With r2SCAN, we obtain for substitutional magnesium on the platinum site in L12 Fe3Pt (substituted fraction x = 1/8) a substitution energy of 1.8 eV.
With r2SCAN, we obtain for a neutral Au-on-Cu antisite in MnAu5Cu2 [Pbam] (32-atom cell) a density of states within about 0.4 eV of the Fermi level of 0.299 states/eV per atom, a spin polarisation near the Fermi level of -12.44 %, a net spin moment of the cell of 17.85 μB and a largest spin moment on one atom of 4.305 μB.
Calculations on the (110) surface plane of YScGe2 [Pmc2_1, no. 26] (t_film = 9.4 Å) with PBEsol yield a theoretical band gap of 0.0 eV.
With PBEsol+D3(BJ)-ATM, we obtain for U2N2Te [I4/mmm, no. 139] a net magnetic moment of 0.8 μB/atom.
With PBEsol+DMFT, we obtain for substitutional phosphorus on the selenium site (site 5 of 7) in V2Sn2SSe7 [Cm, no. 8] (14.3% P doping) a largest lasting moment of a d shell in the paramagnet of 1.692 μB and a largest instantaneous moment of a d shell of 2.303 μB.
Calculations on Cl substituting for O in Hf2O [Pnnm] (1 in 8) with LDA (remark: doubtful: it includes the strain energy of another functional's geometry) yield a substitution energy of 5.0 eV.
Calculations on a neutral platinum vacancy (site 1 of 3) in MnPt7 [I4/mmm, no. 139] (in the manganese-rich limit, using a cell of 32 atoms) with r2SCAN (remark: doubtful) yield a formation energy of 1.0 eV.
Calculations on ordered Ge0.5625Si0.4375 [Cm, no. 8] with LDA yield a theoretical widest gap near the Fermi level of 0.412 eV and a theoretical gap between filled and empty levels of 0.412 eV.
Calculations on a neutral Se interstitial in Cr3GaTiSe8 [R3m] (26-atom cell, from the pure elements) with PBEsol yield a formation energy of 1.7 eV.
Calculations on a (100) film of Ir3Co (approx. thickness 8 Å, Rh instead of the outermost Co) with PBEsol+DMFT yield a theoretical band gap of 0.0 eV.
With PBEsol, we obtain for Rb2PbSnGeSe4 [Cm, no. 8] a volume of 30 Å³/atom.
With PET-MAD-S 1.6 (machine-learned potential), we obtain for a neutral germanium-on-tellurium antisite (site 2 of 3) in Ge7S2Se2Te3 [Cm, no. 8] (56-atom cell, μ_i = μ_i(pure element)) a formation energy of 1.3 eV.
With LDA, we obtain for the (100) surface of BaCoAuP [P4/nmm] (5.7 Å film) (remark: doubtful: it includes the strain energy of another functional's geometry) a surface energy of 1.3 J/m2.
Calculations on FePdNi2B2 [Fmm2, no. 42] with r2SCAN yield a volume of 10 Å³/atom.
With HISS, we obtain for neutral carbon at an interstitial site in Mg3Y3CuZnGa [P3, no. 143] (supercell of 27 atoms) a density of states within about 0.4 eV of the Fermi level of 0.528 states/eV per atom.
Calculations on Tl4ZrSe4 [C2/m] with r2SCAN+rVV10 yield a mean spacing of the layers of 7.030 Å.
Calculations on substitutional cobalt on the gallium site in GaS [R-3m, no. 166] (substituted fraction x = 1/14) with r2SCAN+rVV10 yield a substitution energy of 1.5 eV.
Calculations on a neutral P interstitial in ScNi2P2 [P-3m1] (30-atom cell, from the pure elements) with HSE06 (remark: doubtful: it includes the strain energy of another functional's geometry) yield a formation energy of 0.9 eV.
With r2SCAN, we obtain for the (010) surface plane of La2Fe2Al2C [C2/m, no. 12] (t_film = 8.4 Å) a work function of 3.6 eV.
Calculations on a neutral B-on-Ni antisite in Hf3Rh3Ni2B [P-62m] (27-atom cell, from the pure elements) with PBEsol yield a formation energy of 0.7 eV.
Calculations on Nb4WGe3 [I4/mcm, no. 140] with r2SCAN yield a density of states within about 0.4 eV of the Fermi level of 0.525 states/eV per atom.
Calculations on tetragonal AgTaO3 with HSE06 yield a theoretical smallest direct gap of 3.187 eV.
With HSE06, we obtain for the (100) surface plane of RbAgI2 [I-4m2, no. 119] (t_film = 6.7 Å) (remark: doubtful: the cell's symmetry or starting geometry may have kept it from a lower structure) an electron affinity of 2.3 eV.
With PBEsol, we obtain for a neutral La vacancy (5-fold site) in La3Pt2 [R-3] (30-atom cell) (remark: doubtful: a label or description may not fit the structure that was computed) a density of states within about 0.4 eV of the Fermi level of 0.895 states/eV per atom.